DFT results

crystal; symmetry; theory; magnetization M [μB per atom]
K2S2Te; Imm2; r2SCAN; 0.00
Cs2F2H2Sr; Pbam; r²SCAN+rVV10; 0.00
AsBaMgSb; I4/mmm; r²SCAN+rVV10; 0.00
GeO4Si; R-3; r2SCAN; 0.00